* lithium thallium aluminum chloride (LiTl2AlCl6) in Fm-3m: DFT-LDA electron band mass 0.36 m0
* BaLaO in P4/nmm: r2SCAN+D3(BJ)-ATM near-Fermi-level density of states (DOS, window half-width ≈ 0.2 eV) 1.191 states/eV per atom
* Ga2B5As2Sb5 in R3m: MACE-MPA-0 (machine-learned potential) (remark: doubtful: it relaxed to a cell whose proportions differ from the given one's by over 8%) B$_{0}$ 76 GPa
* MgHfF$_{6}$ in C2/m: r2SCAN+D3(BJ)-ATM theoretical min. direct gap 8.497 eV
* WTiC$_{2}$ in P$\bar{6}$: MS-PBEl near-Fermi-level density of states (DOS, window half-width ≈ 0.4 eV) 0.574 states/eV per atom
* RbTaAs$_{2}$ in I$\bar{4}$2d: PET-MAD-S 1.6 (machine-learned potential) ΔH$_{f}$ -0.35 eV/atom
* Ag$_{2}$TaPO$_{6}$ in P$\bar{1}$: GGA-PBEsol ΔH$_{f}$ -1.82 eV/atom
* MgZn$_{5}$Te$_{6}$ in P3m1: PBEsol+U theoretical E$_{gap}$ 1.61 eV
* HfSc$_{2}$Ru$_{3}$ in P4/mmm: HSE (remark: doubtful: it includes the strain energy of another functional's geometry) ΔH$_{f}$ -0.84 eV/atom
* BaRhAs2 in R-3m: N12 near-Fermi-level density of states (DOS, window half-width ≈ 0.2 eV) 0.387 states/eV per atom, average band velocity magnitude at E$_{F}$ 5.967 10⁵ m/s
* Hf$_{2}$ZrTiN$_{4}$ in P$\bar{6}$m2: TM near-Fermi-level density of states (DOS, window half-width ≈ 0.2 eV) 0.278 states/eV per atom
* AuNiS$_{2}$ in R$\bar{3}$m: HSE lowest ω$_{opt}$(Γ) (< 0 if imaginary) 84.23 cm⁻¹